Calculated properties

G0W0@ωB97X-D3(BJ)//ωB97X-D3(BJ) gives gaseous AlMe2(CH2tBu) (name: dimethyl(neopentyl)aluminium) (remark: not checked against measurements) a binding energy of occupied level 8, counted from the highest, with levels of like energy grouped of 13.8 eV, a binding energy of occupied level 9, counted from the highest, with levels of like energy grouped of 14.1 eV, a binding energy of occupied level 10, counted from the highest, with levels of like energy grouped of 15.3 eV, a binding energy of occupied level 11, counted from the highest, with levels of like energy grouped of 17.7 eV, a binding energy of occupied level 12, counted from the highest, with levels of like energy grouped of 21.5 eV and a binding energy of occupied level 13, counted from the highest, with levels of like energy grouped of 22.1 eV. G0W0@ωB97X-D3(BJ)//ωB97X-D3(BJ) gives gaseous SiMe(SH) (name: methyl(sulfanyl)silicon) (remark: not checked against measurements) a binding energy of occupied level 8, counted from the highest, with levels of like energy grouped of 22.4 eV and a binding energy of occupied level 9, counted from the highest, with levels of like energy grouped of 23.0 eV. G0W0@ωB97X-D3(BJ)//ωB97X-D3(BJ) gives gaseous GaH3(OMe2) (name: (dimethyl ether)trihydridogallium) (remark: not checked against measurements) a binding energy of occupied level 8, counted from the highest, with levels of like energy grouped of 17.4 eV, a binding energy of occupied level 9, counted from the highest, with levels of like energy grouped of 17.9 eV, a binding energy of occupied level 10, counted from the highest, with levels of like energy grouped of 22.4 eV, a binding energy of occupied level 11, counted from the highest, with levels of like energy grouped of 24.7 eV, a binding energy of occupied level 12, counted from the highest, with levels of like energy grouped of 25.1 eV and a binding energy of occupied level 13, counted from the highest, with levels of like energy grouped of 25.1 eV. G0W0@ωB97X-D3(BJ)//ωB97X-D3(BJ) gives gaseous SiF3I (name: trifluoroiodosilane) (remark: not checked against measurements) a binding energy of occupied level 8, counted from the highest, with levels of like energy grouped of 20.5 eV, a binding energy of occupied level 9, counted from the highest, with levels of like energy grouped of 22.5 eV, a binding energy of occupied level 10, counted from the highest, with levels of like energy grouped of 38.1 eV and a binding energy of occupied level 11, counted from the highest, with levels of like energy grouped of 39.0 eV. G0W0@ωB97X-D3(BJ)//ωB97X-D3(BJ) gives gaseous TeH(NiPr2) (name: (diisopropylamido)hydridotellurium) (remark: not checked against measurements) a binding energy of occupied level 8, counted from the highest, with levels of like energy grouped of 12.7 eV, a binding energy of occupied level 9, counted from the highest, with levels of like energy grouped of 13.6 eV, a binding energy of occupied level 10, counted from the highest, with levels of like energy grouped of 13.8 eV, a binding energy of occupied level 11, counted from the highest, with levels of like energy grouped of 13.9 eV, a binding energy of occupied level 12, counted from the highest, with levels of like energy grouped of 14.3 eV and a binding energy of occupied level 13, counted from the highest, with levels of like energy grouped of 14.9 eV. G0W0@ωB97X-D3(BJ)//ωB97X-D3(BJ) predicts that gaseous AlMe3(thf) (name: trimethyl(tetrahydrofuran)aluminium) (remark: not checked against measurements) has a binding energy of occupied level 8, counted from the highest, with levels of like energy grouped of 13.3 eV, a binding energy of occupied level 9, counted from the highest, with levels of like energy grouped of 13.6 eV, a binding energy of occupied level 10, counted from the highest, with levels of like energy grouped of 14.2 eV, a binding energy of occupied level 11, counted from the highest, with levels of like energy grouped of 15.3 eV, a binding energy of occupied level 12, counted from the highest, with levels of like energy grouped of 16.0 eV and a binding energy of occupied level 13, counted from the highest, with levels of like energy grouped of 16.1 eV. G0W0@ωB97X-D3(BJ)//ωB97X-D3(BJ) gives gaseous TeMe(NHtBu) (name: (tert-butylamido)(methyl)tellurium) (remark: not checked against measurements) a binding energy of occupied level 8, counted from the highest, with levels of like energy grouped of 13.2 eV, a binding energy of occupied level 9, counted from the highest, with levels of like energy grouped of 14.0 eV, a binding energy of occupied level 10, counted from the highest, with levels of like energy grouped of 14.4 eV, a binding energy of occupied level 11, counted from the highest, with levels of like energy grouped of 15.2 eV, a binding energy of occupied level 12, counted from the highest, with levels of like energy grouped of 16.0 eV and a binding energy of occupied level 13, counted from the highest, with levels of like energy grouped of 18.0 eV. G0W0@ωB97X-D3(BJ)//ωB97X-D3(BJ) gives gaseous Zn(CH2tBu)Cl (name: chloro(neopentyl)zinc) (remark: not checked against measurements) a binding energy of occupied level 8, counted from the highest, with levels of like energy grouped of 14.3 eV, a binding energy of occupied level 9, counted from the highest, with levels of like energy grouped of 15.5 eV, a binding energy of occupied level 10, counted from the highest, with levels of like energy grouped of 15.7 eV, a binding energy of occupied level 11, counted from the highest, with levels of like energy grouped of 17.3 eV, a binding energy of occupied level 12, counted from the highest, with levels of like energy grouped of 17.4 eV and a binding energy of occupied level 13, counted from the highest, with levels of like energy grouped of 17.5 eV.